DFT results

Ba2TaNbO7 (barium tantalum niobium oxide) in Cm by MACE-MPA-0+D3(BJ) (machine-learned potential) → E_f -3.0 eV/atom
InPbO3 in P-31m by r²SCAN → E_f -1.3 eV/atom
NiPdAu2Sn8 in I4/mmm by r²SCAN → E_f -0.1 eV/atom
InGa4N5 in I-4m2 by r²SCAN → E_f -0.5 eV/atom
Cd2HgZnTe4 (cadmium mercury zinc telluride) in Pm by BEEF-vdW → E_f -0.3 eV/atom
intermetallic HfV3Ru4 in P4/mmm by OFR2 (remark: doubtful: it includes the strain energy of another functional's geometry) → E_f -0.3 eV/atom
ordered AlAs0.75Sb0.25 in Amm2 by r²SCAN → E_f -0.5 eV/atom
Li2RhO2F in P-3m1 by SOGGA11 → E_f -1.5 eV/atom
ZrNbCN in P4/mmm by GGA-PBEsol → E_f -1.2 eV/atom
Pb2Cd2S3Te in Pm by r²SCAN → E_f -0.6 eV/atom
WPtAl in P4/nmm by LDA → E_f -0.3 eV/atom
KRbNa2ZrS3Se in Cm by LDA → E_f -1.3 eV/atom
AgCuHgPbTe4 in I-4 by LDA → E_f -0.1 eV/atom
ScBi3S6 (scandium bismuth sulfide) in R-3 by GGA-PBEsol → E_f -0.8 eV/atom
Sr2NiCu in R3m by LDA → E_f -0.1 eV/atom
Li2PtSb in F-43m by r2SCAN-L → E_f -0.7 eV/atom
Zn2CdHgS4 (zinc cadmium mercury sulfide) in P-42m by r²SCAN → E_f -0.7 eV/atom
Nb2WMo in Cmm2 by HSE (remark: doubtful: it includes the strain energy of another functional's geometry) → E_f 0.0 eV/atom
Zn3MoN4 in I-42m by GGA-PBEsol → E_f -0.3 eV/atom
In3TiAl2Sb6 (indium titanium aluminum antimonide) in Pmm2 by SevenNet-0 (machine-learned potential) → E_f -0.1 eV/atom
intermetallic Ta3Sn in P4/mmm by r²SCAN → E_f 0.0 eV/atom
cadmium metatantalate (CdTa2O6) in C2/m by SevenNet-l3i5 (machine-learned potential) → E_f -2.5 eV/atom
NaLiAl2O4 in R-3m, 1 + 1 superlattice by TM (remark: doubtful: it includes the strain energy of another functional's geometry) → E_f -2.7 eV/atom
BeCd2Hg2Te5 (beryllium cadmium mercury telluride) in P1 by mBEEF → E_f -0.4 eV/atom